Computed values

Task: estimate the transition-state theory on optB88-vdW//r²SCAN+rVV10 (no better than guessing on published processes) result for the initial uptake of tetrakis(dimethylamido)hafnium after the inhibitor (dimethylamino)trimethylsilane (100 Pa; a layer with a one-molecule gap in each cell wherever it stays) on clean tungsten (110) versus OH-terminated amorphous Al2O3 (7.2 OH/nm²) (precursor gas at 10 Pa) (remark: r2SCAN+rVV10 missed its lab check on sticking probabilities; first steps on ideal surfaces, not a film's selectivity; one patch of a glass that a learned potential made; the slab has a lower form; this approach missed its lab check on selectivity; uptake on W(110) may be too high).
Answer: base-10 logarithm of the uptake rate on W(110) relative to Al2O3 at 150 °C 0.2